Within vdW-DF-cx, GaB4P5 (R3m) is found to have an electronic DOS in a window of about ±0.4 eV centered on the Fermi energy of 0.084 states/eV per atom.
Ti4CoPt3Si4 (Pm, no. 6) was studied in optB88-vdW, where its electronic DOS in a window of about ±0.4 eV centered on the Fermi energy equals 0.601 states/eV per atom.
I substituting for Te in ScPd5Te (P4/mmm, no. 123) (substituted fraction x = 1/4) was studied in DFT-HSE06, where its electronic DOS in a window of about ±0.4 eV centered on the Fermi energy equals 0.271 states/eV per atom.
Within rev-vdW-DF2, Co2ZrSi2 (I4/mmm, no. 139) is found to have an electronic DOS in a window of about ±0.4 eV centered on the Fermi energy of 0.565 states/eV per atom.
Within DFT-PBEsol, neutral antisite Te on the Bi sublattice in In4BiTe3 (I4/mmm, no. 139) (32-atom host supercell) is found to have an electronic DOS in a window of about ±0.4 eV centered on the Fermi energy of 0.376 states/eV per atom.
Within DFT-PBEsol, ordered Ge1.5Si3.5C (Cm, no. 8) is found to have an electronic DOS in a window of about ±0.4 eV centered on the Fermi energy of 0.086 states/eV per atom.
Within DFT-PBEsol, Al substituting for Ge in La2Ni2GeAs (P-6m2) (1 in 4) is found to have an electronic DOS in a window of about ±0.4 eV centered on the Fermi energy of 0.736 states/eV per atom.
Within DFT-PBEsol, Au substituting for Pt (next to 6 Y) in Y6Pt13Ga4 (Im-3m, no. 229) (substituted fraction x = 1/26) is found to have an electronic DOS in a window of about ±0.4 eV centered on the Fermi energy of 0.406 states/eV per atom.
Ca3Ir2Ga (R-3c, no. 167) was studied in rev-vdW-DF2, where its electronic DOS in a window of about ±0.4 eV centered on the Fermi energy equals 0.508 states/eV per atom.
I substituting for Te (next to 1 Sn, 1 Ti and 1 Zr) in Zr2TiSnTe8 (P2/m, no. 10) (substituted fraction x = 1/16) was studied in HSE12s, where its electronic DOS in a window of about ±0.4 eV centered on the Fermi energy equals 0.274 states/eV per atom.
Within BEEF-vdW, TiVO4 (P212121, no. 19) is found to have an electronic DOS in a window of about ±0.4 eV centered on the Fermi energy of 0.270 states/eV per atom, an electron spin polarization in an energy window around EF of 95.87 % and a largest local spin magnetic moment μ_spin of 0.988 μB.
Within r2SCAN+D3(BJ), Se substituting for As (site 1 of 2) in MgHfAs2 (R3m) (1 in 32) is found to have an electronic DOS in a window of about ±0.4 eV centered on the Fermi energy of 0.211 states/eV per atom.